First-principles data

- Si(100)-(2×1) passivated with one H per dimer atom (two per dimer), etch step (*Si)2SiBr2 + Br(g) → (*Si)SiBr3 + *Si• (Br• breaking the Si-Si back bond; once the site has reacted with 1 HBr), cell area 1.18 nm²: rev-vdW-DF2//r²SCAN+rVV10 (remark: r2SCAN+rVV10 missed its lab check on barriers; a barrierless path may exist; a structure isn't fully relaxed; its electronic state is in doubt; semilocal DFT tends to lower or remove radicals' barriers; the path was followed in a higher electronic state; without the halogen atom's spin-orbit coupling) transition-state energy (relative to the separated reactants) -1.21 eV
- amorphous GeSe2, reaction Se-Se + CH3OH → Se-OCH3 + H-Se of one molecule with one Se-Se bond, at one 2.34 Å bond picked as typical, with the attacked Se bonded to 1 Se and 1 Ge, and the leaving Se to 1 Se and 1 Ge at an angle of 98° to the bond: r²SCAN+rVV10 (remark: barely checked against measurements; a learned potential made the glass; other bonds change too; probably about 0.2 eV too low, to judge by coupled cluster on molecules; counted from a lower form of the glass) transition-state energy (relative to the free gas and the empty glass) 1.75 eV
- amorphous organosilica (SiCOH) with a quarter of its siloxane linkages replaced by Si-CH2-Si (represented by Si32C16O48H32), reaction Si-C + HBr → Si-Br + H-C of one molecule with one Si-C bond, minimum over the sampled bonds of this type: r²SCAN on r²SCAN+rVV10 geometries (remark: barely checked against measurements; the glass is a bond-switching model; probably about 0.2 eV too low, to judge by coupled cluster on molecules) transition-state energy (relative to the free gas and the empty glass) 1.17 eV
- Ge(100)-(2×1) passivated with one H per dimer atom (two per dimer), etch step I(g) → I (on its neighbour Ge), with the surface's Ge-Ge (the named bond) parted, and Ge-H formed (the first reaction of I• near the Ge-Ge dimer bond of (*Ge)2(*GeH)GeI), cell area 1.28 nm²: rev-vdW-DF2//r²SCAN+rVV10 (remark: r2SCAN+rVV10 missed its lab check on barriers; a barrierless path may exist; another bond may react more easily; semilocal DFT tends to lower or remove radicals' barriers; without the halogen atom's spin-orbit coupling) transition-state energy (relative to the separated reactants) -0.87 eV
- amorphous GeS2, reaction S-S + H2O → S-OH + H-S of one molecule with one S-S bond, at one 2.05 Å bond picked as typical, with the attacked S bonded to 1 S and 1 Ge, and the leaving S to 1 S and 1 Ge at an angle of 101° to the bond: r²SCAN+rVV10 (remark: barely checked against measurements; a learned potential made the glass; probably about 0.2 eV too low, to judge by coupled cluster on molecules; the highest of 2 saddles) transition-state energy (relative to the free gas and the empty glass) 2.47 eV, activation barrier (from the molecule's lowest state beside the bond) 2.85 eV
- amorphous SiO2 with 4.1 F per nm², etch step (*O)3SiF + Cl(g) → (*O)2SiClF + *O• (Cl• breaking the Si-O back bond, from the Si side), at a site where one Si atom starts bonded to F at 1.56, O at 1.61, O at 1.62, O at 1.63 Å, 1.45 nm² cell: rev-vdW-DF2//r²SCAN+rVV10 (remark: r2SCAN+rVV10 missed its lab check on barriers; one patch of a glass that a learned potential made; one site of one small amorphous model; semilocal DFT tends to lower or remove radicals' barriers; the surface is metastable, as it has a lower form; without the halogen atom's spin-orbit coupling) transition-state energy (relative to the separated reactants) 0.65 eV
- amorphous-phase InGaZnO4, reaction In-O + NH3 → In-NH2 + H-O of one molecule with one In-O bond, for one 2.09 Å bond chosen for a low-energy transition state, attacked In bonded to 5 O, leaving O bonded to 1 Zn and 2 In at 93° and 132° to that bond: r²SCAN on r²SCAN+rVV10 geometries (remark: barely checked against measurements; a learned potential made the glass; other bonds change too; probably about 0.2 eV too low, to judge by coupled cluster on molecules; the search is unsure in glasses with a metal; includes a lasting rearrangement of the glass; a higher saddle may lie on the way) transition-state energy (relative to the free gas and the empty glass) 1.05 eV
- amorphous-phase GeSe, reaction Ge-Ge + HF → Ge-F + H-Ge of one molecule with one Ge-Ge bond, average of 3 typical bonds: PBE0-D3(BJ) on r²SCAN+rVV10 geometries (remark: barely checked against measurements; a learned potential made the glass; probably about 0.2 eV too low, to judge by coupled cluster on molecules; many such bonds gave no path) transition-state energy (relative to the free gas and the empty glass) 1.70 eV, activation barrier (from the molecule's lowest state beside the bond) 1.79 eV